Simulation summary

compound & space group & system & method & remark & result \\
\hline
half-Heusler LiAlGe & - & Pr incorporated on the Li sublattice, under the most favorable growth conditions for the defect & r2SCAN with HSE06 band edges & further charges may be stable & E$_{form}$ at the VBM (q = +2) 2.78 eV; E$_{form}$ at the VBM (q = +1) 2.81 eV; E$_{form}$ at the VBM (q = 0) 3.12 eV \\
zinc-blende Si$_{0.5}$Ge$_{0.5}$ & - & pair made of Ga incorporated on the Si sublattice and F at an interstitial site, ordered alloy phase & HSE06 & Ga_Si–F_i(0) can rearrange into a lower defect; Ga_Si–F_i can rearrange into a lower defect; F_i(+1) can rearrange into a lower defect; F_i can rearrange into a lower defect & binding energy of the complex (($\mathrm{Ga_{Si}}$-$\mathrm{F_{i}}$)$^{0}$ from $\mathrm{Ga_{Si}}^{-1}$ + $\mathrm{F_{i}}^{+1}$, positive means attraction) 0.43 eV \\
orthorhombic SrMgF$_{4}$ & Cmc2$_{1}$ & F interstitial & r2SCAN with HSE06 band edges & - & FWHM at 300 K of the luminescence from electron capture by a centre of charge 0 1.00 eV \\
alpha-quartz SiO$_{2}$ & - & pair made of Ga incorporated on the Si sublattice and N incorporated on the O sublattice & r2SCAN & the host may rearrange around Ga_Si–N_O(+3); Ga_Si–N_O(+3) may not be converged & metastable ε(+3/+2) − E$_{v}$ 0.12 eV \\
ZnO & - & Pt migration by the interstitial mechanism, wurtzite, charge 0 & HSE06 & this method missed its lab check & (0 0 1) in-plane migration barrier 1.39 eV \\
GaN & - & pair made of Ge incorporated on the Ga sublattice and the Ga vacancy & HSE06 & another spin is within 0.1 eV & total magnetisation (charge state +1) 3 μB \\
beta-Ga2O3 & C2/m & Li on Ga's site next to Li on Ga's site & HSE06 & the host may rearrange around Li_Ga–Li_Ga(+2); the host may rearrange around Li_Ga–Li_Ga(+1) & ε(+2/+1) − E$_{v}$ 0.80 eV; E$_{c}$ − ε(+2/+1) 3.38 eV \\
rhombohedral ordered BaSe$_{0.5}$S$_{0.5}$ & R$\bar{3}$m & F incorporated on the Se sublattice & DD-RSH-CAM & further charges may be stable & ε(+1/0) − E$_{v}$ 3.55 eV; E$_{c}$ − ε(+1/0) 0.04 eV \\
PbCrO(BO3) & Pnma & (100) surface, ending in O (out of 3 O) over B, 2 O (out of 3 O) and O & r2SCAN+U & - & filled surface-state position with respect to the VB maximum 0.33 eV; lowest empty surface level below the bottom of the conduction band 0.97 eV; direction-averaged surface stress (tensile positive) -0.9 N/m \\
hexagonal Ba$_{3}$(BO$_{3}$)P & P6$_{3}$/mmc & antisite P on the O sublattice & HSE06 & - & ε(+3/+1) − E$_{v}$ 0.18 eV; E$_{c}$ − ε(+3/+1) 2.09 eV; ε(+1/−1) − E$_{v}$ 0.97 eV; E$_{c}$ − ε(+1/−1) 1.30 eV \\
monoclinic YAgSn$_{2}$S$_{4}$ & P2/m & (100) surface, outermost layer a half layer of YSn, subsurface 2 S, from the bulk band edges & r2SCAN & - & ionization potential (IP) 4.13 eV \\
monoclinic Y$_{3}$BiO$_{3}$ & C2/m & Zr incorporated on the Y sublattice, Wyckoff position 4i (0.13, 0, 0.9) & r2SCAN with HSE06 band edges & further charges may be stable & ε(+1/0) − E$_{v}$ 0.12 eV; E$_{c}$ − ε(+1/0) 0.59 eV; ε(0/−1) − E$_{v}$ 0.19 eV; E$_{c}$ − ε(0/−1) 0.52 eV; ε(−1/−3) − E$_{v}$ 0.36 eV; E$_{c}$ − ε(−1/−3) 0.35 eV \\
InP & - & diffusion of interstitial Ga, charge state +1 & RPA+ on r2SCAN's orbitals & - & barrier to long-range migration in 3D 1.04 eV \\
4H-SiC & P63mc & Be on Si's site next to Cl on C's site & HSE06 & shallow levels aren't counted & maximum stable charge 1 e; lower limit of the stable charge-state range -1 e \\
orthorhombic TaNiGe & Pnma & (001) surface, outermost layer Ni, subsurface Ge & r2SCAN & - & surface energy 2.39 J m⁻² \\
tetragonal AgCd$_{2}$AlO$_{4}$ & I$\bar{4}$2m & Sm incorporated on the Cd sublattice, μ$_{i}$ fixed by the host's decomposition phases & r2SCAN with HSE06 band edges & - & defect formation energy E^f for a mid-gap Fermi level 0.41 eV \\
orthorhombic CaZrO$_{3}$ & - & (001) surface, outermost layer 2 O, subsurface O, from the bulk band edges & HSE06 & - & E$_{vac}$ − E$_{CBM}$ 1.40 eV \\
LuMoO4 & C2/c & (11-1) surface, ending in half a plane of O over Mo & r2SCAN+U & - & filled surface-state position with respect to the VB maximum 0.16 eV; direction-averaged surface stress (tensile positive) -1.4 N/m \\
tetragonal ZrSiS & P4/nmm & Si and Zr on each other's sites, charge: 0 & r2SCAN & - & antisite pair formation energy (nearby sites) 5.16 eV \\
L12 Pt$_{3}$Al & - & (110) surface, outermost layer a half layer of Pt, subsurface PtAl & r2SCAN & - & outward relaxation of surface Pt atoms relative to the slab center -0.19 Å \\
wurtzite InAs & - & In vacancy, under the most favorable growth conditions for the defect & r2SCAN+rVV10 with HSE06 band edges & - & E$_{form}$ at the VBM (q = +1) 2.19 eV; E$_{form}$ at the VBM (q = 0) 2.65 eV; E$_{form}$ at the VBM (q = -3) 4.21 eV \\
orthorhombic CaMoO$_{3}$ & - & (001) surface, outermost layer 2 O, subsurface O & r2SCAN & - & direction-averaged surface stress (tensile positive) 2.1 N/m \\
monoclinic In$_{2}$Se$_{3}$ & Cc & H at an interstitial site, under the most favorable growth conditions for the defect & r2SCAN+rVV10 with HSE06 band edges & further charges may be stable & E$_{form}$ at the VBM (q = +1) 0.06 eV; E$_{form}$ at the VBM (q = -1) 2.98 eV \\
Sr3Mg2Cu2As4 & P-3m1 & Cu vacancy, in the growth that favours it most & r2SCAN with HSE06 band edges & - & E$_{form}$ at the VBM (q = 0) 0.15 eV; E$_{form}$ at the VBM (q = -1) 0.17 eV \\